First-principles data

C_i near the SiO2/4H-SiC(11-20) interface, 0.9 Å into the 4H-SiC from interface 1, bonded to 1 C + 2 Si at charge +2, bonded to 1 C + 3 Si at charge -2 / HISS (remark: one site in one model; one charge is only metastable; a lower state of another sort isn't counted; not converged with the cell's size; the same calculation in HSE06 missed its lab check) / thermodynamic charge-state transition energy (-1/-2) measured from the valence band top of 4H-SiC: 3.94 eV
gas-phase dissociation dmamp → CH2NMe2 + Me2CO, parent molecule: 1-dimethylamino-2-methyl-2-propoxyl radical / ωB97M-V//ωB97X-D3(BJ) (remark: not checked against measurements) / bond strength (BDE, 0 K): -0.29 eV
Hf(NMe2)4 adsorbed on bare monoclinic HfO2(-111), coverage 0.76 per nm², intact / r2SCAN+rVV10 / minimum Hf-O distance between adsorbate Hf and surface O: 2.17 angstrom / minimum N-Hf distance between adsorbate N and surface Hf: 2.28 angstrom / largest change in Hf-N bond length on adsorption: 0.244 angstrom / largest change in C-N bond length on adsorption: 0.031 angstrom / largest change in C-H bond length on adsorption: -0.016 angstrom
InGaZnO4 in the amorphous state, Zn atom (neighbours O at 1.94, 2.08 and 2.10 Å; H at 1.60 Å; nearest metal In at 2.88 Å; 1.6 Å from the defect) at interstitial H (charge -1; as H on metal; nearest metals Zn at 1.6 Å, In at 2.0 Å, Zn at 2.5 Å, Zn at 2.5 Å and Ga at 3.0 Å) / HSE06 on r2SCAN geometries (remark: such values missed their lab check; a learned potential made the glass; usually not the lowest form at this charge; the sign means little, as η is near 1) / C_Q(⁶⁷Zn): -36.5 MHz / η (EFG): 0.95
gas-phase dissociation TiCl3(NHtBu) → TiCl2(NHtBu) + Cl / ωB97M-V//ωB97X-D3(BJ) (remark: not checked against measurements) / bond strength (BDE, 0 K): 3.91 eV
the gas-phase reaction CHCl3 → CCl3 + H / ωB97M-V//PBE0-D3(BJ) / enthalpy of bond dissociation at 298 K: 389.9 kJ mol⁻¹ / Gibbs energy change on reaction at 298 K and 1 bar: 354 kJ mol⁻¹ / Gibbs energy change on reaction at 500 K and 1 bar: 328 kJ mol⁻¹ / Gibbs energy change on reaction at 700 K and 1 bar: 302 kJ mol⁻¹
tetragonal PdO in P42/mmc, r2SCAN structure / LAK (remark: it has a gap, or nearly one, in some functional, so may be no metal) / ballistic-limit conductance per cross-sectional area, current crossing the (001) plane: 0.0661 ×10¹⁵ S/m² / ballistic-limit conductance per cross-sectional area, current crossing the (100) plane: 0.0834 ×10¹⁵ S/m² / ballistic-limit conductance per cross-sectional area, current crossing the (110) plane: 0.0859 ×10¹⁵ S/m² / ballistic-limit conductance per cross-sectional area, current crossing the (101) plane: 0.0812 ×10¹⁵ S/m² / ballistic-limit conductance per cross-sectional area, current crossing the (111) plane: 0.0845 ×10¹⁵ S/m²
bare (10-10)-oriented GaN surface, ordered monolayer of the thiol C8H18S (R-SH → RS* + H*, R = octyl, H* on a surface anion), 3.04 molecules per nm², 1 per cell / rev-vdW-DF2 (remark: this kind of calculation missed its lab check) / z_max(molecules) − z_max(uncoated surface), excluding H atoms: 7.1 angstrom
orthorhombic (Pca2_1) Hf0.5Zr0.5O2(001) ferroelectric capacitor with W(110) electrodes at zero bias, 8 cation planes thick, ordered alloy, bcc W strained to fit the film, abrupt single-domain model, polarization counted from cubic fluorite, with 1/6 O removed for each outermost cation at its top interface, polarized away from the top interface / r2SCAN+rVV10 (remark: not checked against measurements) / out-of-plane electric field Ez inside the film (negative if antiparallel to P): 1.9 MV/cm
Sn6Nb6Y in P6/mmm, r2SCAN structure / r²SCAN / vF (Fermi-surface average): 4.98 ×10⁵ m/s
CH3C(CH)NH* → CH3C(CH)N* + H* on Al/Ni-terminated NiAl(110) / optB88-vdW//rev-vdW-DF2 (remark: the same calculation in rev-vdW-DF2 missed its lab check) / activation energy (Ea) relative to the adsorbed reactant state: 1.39 eV
a-InGaZnO (In:Ga:Zn = 2:1:2), O atom (bonded to 1 In and 2 Zn at 1.89 to 2.08 Å), defect-free, quenched sample 1 / r2SCAN with semicore states (remark: such values missed their lab check; a learned potential made the glass) / ¹⁷O NMR quadrupolar coupling parameter C_Q: 4.54 MHz